Calculated properties

* Ti5IrGa2 (space group I4/mmm): DFT-PBEsol elastic constant C33 185.1 GPa, elastic constant C44 93.37 GPa, Poisson's ratio (Hill average) 0.304, longitudinal speed of sound in a polycrystal 5.585 km/s, transverse speed of sound in a polycrystal 2.962 km/s, elastic Debye temperature 398.5 K
* MgAg2I4 (space group I-42m): PBEsol+D3(BJ) elastic constant C33 26.56 GPa, elastic constant C44 6.84 GPa, highest zone-centre vibration of the computed cell 274.0 cm⁻¹, Poisson's ratio (Hill average) 0.409, longitudinal speed of sound in a polycrystal 2.440 km/s, transverse speed of sound in a polycrystal 0.957 km/s
* Ta3Cr (space group P4/mmm): DFT-PBEsol elastic constant C33 286.7 GPa, elastic constant C44 36.08 GPa, Poisson's ratio (Hill average) 0.406, longitudinal speed of sound in a polycrystal 4.225 km/s, transverse speed of sound in a polycrystal 1.680 km/s, elastic Debye temperature 224.7 K
* Ca2Pd6As3 (space group P-62m): DFT-PBEsol elastic constant C33 175.5 GPa, elastic constant C44 36.18 GPa, Poisson's ratio (Hill average) 0.355, longitudinal speed of sound in a polycrystal 4.505 km/s, transverse speed of sound in a polycrystal 2.134 km/s, elastic Debye temperature 272.7 K
* Ag3Cu7 (space group R-3m): DFT-PBEsol elastic constant C33 240.1 GPa, elastic constant C44 37.90 GPa, Poisson's ratio (Hill average) 0.355
* Ta2PdAl3 (space group P6_3/mmc): DFT-PBEsol elastic constant C33 351.6 GPa, elastic constant C44 107.9 GPa, Poisson's ratio (Hill average) 0.243, longitudinal speed of sound in a polycrystal 5.726 km/s, transverse speed of sound in a polycrystal 3.335 km/s, elastic Debye temperature 444.4 K
* Zr4PdAu (space group P4/mmm): DFT (r2SCAN) elastic constant C33 149.3 GPa, elastic constant C44 69.76 GPa, Poisson's ratio (Hill average) 0.332, longitudinal speed of sound in a polycrystal 4.644 km/s, transverse speed of sound in a polycrystal 2.328 km/s, elastic Debye temperature 283.6 K
* CaIr4Si2 (space group P42/mnm): DFT-PBEsol elastic constant C33 379.0 GPa, elastic constant C44 81.44 GPa, Poisson's ratio (Hill average) 0.325, longitudinal speed of sound in a polycrystal 5.051 km/s, transverse speed of sound in a polycrystal 2.573 km/s, elastic Debye temperature 344.1 K
* TaCo4Al5 (space group P4/mmm): DFT-PBEsol elastic constant C33 269.4 GPa, elastic constant C44 145.9 GPa, Poisson's ratio (Hill average) 0.246, longitudinal speed of sound in a polycrystal 6.712 km/s, transverse speed of sound in a polycrystal 3.896 km/s, elastic Debye temperature 558.4 K
* Nb4VGa3 (space group I4/mcm): DFT-PBEsol elastic constant C33 319.1 GPa, elastic constant C44 75.05 GPa, Poisson's ratio (Hill average) 0.276, longitudinal speed of sound in a polycrystal 6.102 km/s, transverse speed of sound in a polycrystal 3.396 km/s, elastic Debye temperature 448.3 K
* Ni2AuCuSn4 (space group P-3m1): DFT-PBEsol elastic constant C33 183.0 GPa, elastic constant C44 65.20 GPa, Poisson's ratio (Hill average) 0.325, longitudinal speed of sound in a polycrystal 4.217 km/s, transverse speed of sound in a polycrystal 2.148 km/s, elastic Debye temperature 271.9 K
* IrGa4Al (space group I4/mcm): DFT-PBEsol elastic constant C33 237.2 GPa, elastic constant C44 15.89 GPa, Poisson's ratio (Hill average) 0.363
* CaAl2Se4 (space group I422): DFT-PBEsol elastic constant C33 117.6 GPa, elastic constant C44 24.38 GPa, Poisson's ratio (Hill average) 0.264, longitudinal speed of sound in a polycrystal 4.071 km/s, transverse speed of sound in a polycrystal 2.307 km/s, elastic Debye temperature 263.7 K
* Lu3Ru2Ni (space group P4/mmm): DFT (r2SCAN) elastic constant C33 216.6 GPa, elastic constant C44 47.33 GPa, Poisson's ratio (Hill average) 0.297, longitudinal speed of sound in a polycrystal 4.067 km/s, transverse speed of sound in a polycrystal 2.187 km/s, elastic Debye temperature 277.5 K
* NaLi3B4C4 (space group P-6m2): HSEsol elastic constant C33 215.7 GPa, elastic constant C44 37.28 GPa, highest zone-centre vibration of the computed cell 1201 cm⁻¹, energy of mixing from NaBC and LiBC in the P-6m2 structure 31.75 meV/atom, Poisson's ratio (Hill average) 0.202
* VRh8 (space group I4/mmm): DFT-PBEsol elastic constant C33 441.5 GPa, elastic constant C44 209.8 GPa, Poisson's ratio (Hill average) 0.258, longitudinal speed of sound in a polycrystal 6.518 km/s, transverse speed of sound in a polycrystal 3.721 km/s, elastic Debye temperature 518.5 K